Ga2ZrSc [Pmmm], -1% equibiaxial strain in (001)
functional: GGA-PBEsol
maximum first-shell Sc–neighbour separation r_max: 3.062 Å
relative change in the (001) interplanar spacing: 1.151 %

WMoS2Te2 [P3m1], +4.5% biaxial strain in the (0001) plane
functional: PBE+D3(BJ)
remark: doubtful: the gap is so narrow that the bands may be crossed or inverted
calculated lowest direct band-gap energy E_dir: 0.965 eV

HfTiC2 [Pmmn], +2.25% biaxial strain in the (010) plane
functional: GGA-PBE
V/N: 11.9 Å3/atom

In3Ga3Al2N8 [Cm], +1.5% biaxial strain in the (100) plane
functional: PET-MAD-S 1.6 (machine-learned potential)
V/N: 12.9 Å3/atom

W3Mo3Co7 [R3m]
functional: GGA-PBEsol
remark: doubtful: it includes the strain energy of another functional's geometry
formation energy per atom: -0.07 eV/atom

Pb2Cs2Cl3Br3 [P-4m2]
functional: rSCAN
CBM effective mass: 0.27 m0

Cu3BiS3 [R-3]
functional: MACE-MPA-0 (machine-learned potential)
G_Hill: 16.64 GPa
VRH Young's modulus: 44.86 GPa
second-order elastic constant C11: 79.05 GPa
second-order elastic constant C12: 41.49 GPa
second-order elastic constant C13: 33.05 GPa
second-order elastic constant C33: 71.64 GPa

SnP3 [R-3m], at 8 GPa
functional: GGA-PBE
volume change: -14.06 %

HfTiN2 [P-6m2]
functional: DFT-LDA
V/N: 10.2 Å3/atom

Zr2Hf2Se4Te3S, nanosheet, uniaxial Δa/a0 = +2%, with a the shortest lattice vector
functional: HSE
remark: doubtful: the step to a band edge, which was taken from another method's bands, may not hold here
E_vac − E_VBM: 5.23 eV

AlCoTa [Cmmm]
functional: MACE-MPA-0 (machine-learned potential)
V/N: 14.3 Å3/atom

GeBi2Sb2Te7 [P-3m1], -4.5% uniaxial strain along [11-20]
functional: rev-vdW-DF2
mean transverse strain ε_trans: 1.491 %

Ge4Si [Imma], -0.75% biaxial strain in the (010) plane
functional: GGA-PBE
V/N: 22.9 Å3/atom

AuPt [R-3m], +1.6% equibiaxial strain in (0001)
functional: GGA-PBEsol
density of states within about 0.2 eV of the Fermi energy: 0.657 states/eV per atom
average vF: 5.712 10⁵ m/s
strain energy: 7.535 meV per atom
average in-plane stress (tensile positive): 4.345 GPa

Na2ZrWS4 [P-6m2], +1% biaxial strain in the (11-20) plane
functional: PET-OMAD-S (machine-learned potential)
V/N: 18.4 Å3/atom

BaPbAsI [Pmm2]
functional: DFT-LDA
remark: doubtful: the gap is so narrow that the bands may be crossed or inverted
calculated VBM–CBM gap: 0.06 eV

RbCs5Br6 [P2/m], cell parameters taken from Cs5RbI6
functional: GGA-PBE
mean nearest-neighbour distance: 3.957 Å
mean distance between the Br site and its first-shell neighbors: 4.219 Å

Ti2CN [Cmmm], +3% shear strain between [100] and [010]
functional: DFT-LDA
density of states within about 0.4 eV of the Fermi energy: 0.309 states/eV per atom

NaScO2 [I41/amd], at 4.5 GPa
functional: DFT-LDA
calculated VBM–CBM gap: 3.42 eV

AlMn3Si [Pm-3m], at 10 GPa
functional: r²SCAN
magnetic moment: 1.88 μB per atom

NiTiZr2Si4 [Pm], -3% equibiaxial strain in (010)
functional: GGA-PBE
density of states within about 0.2 eV of the Fermi energy: 0.523 states/eV per atom

WHfO5 [C2], +2.4% equibiaxial strain in (100)
functional: HSE06@PBE
calculated VBM–CBM gap: 4.12 eV

SnTi2BaO6 [P4/mmm], cell parameters taken from PbTi2SnO6
functional: GGA-PBEsol
wavenumber of the lowest-lying optical phonon at the Brillouin zone centre (negative if imaginary): -149.9 cm^-1

Sc2LaS4Cl [P4/mmm]
functional: GGA-PBE
V/N: 28.9 Å3/atom

PtSnS4 [P-3m1]
functional: PBE+D3(BJ)
CBM effective mass: 0.41 m0

TiReS4, sheet
functional: GGA-PBE
density of states within about 0.2 eV of the Fermi energy: 0.302 states/eV per atom

Zn2SeTe [P3m1]
functional: r²SCAN
unit-cell edge length a: 4.161 Å
lattice parameter c: 20.51 Å
mass density: 5.464 g/cc
mean nearest-neighbour distance: 2.514 Å
shortest Se nearest-neighbour distance: 2.454 Å
maximum first-shell Se–neighbour separation r_max: 2.517 Å

D022 Al3Nb
functional: MS2
V/N: 15.8 Å3/atom

ZnMgO2 [Cm], ε_biax = +2% in the (010) plane, all other strains zero
functional: GGA-PBEsol
CBM effective mass: 0.25 m0

Si8GeCSn6 [Cm], ε_[001] = +2.4%, uniaxial
functional: GGA-PBEsol
density of states within about 0.4 eV of the Fermi energy: 0.219 states/eV per atom

FeMn2CSn [P4/mmm]
functional: GGA-PBE
V/N: 11.7 Å3/atom

ilmenite TiCoO3
functional: GGA-PBE
calculated VBM–CBM gap: 0.00 eV
observed: band gap = 2.28 eV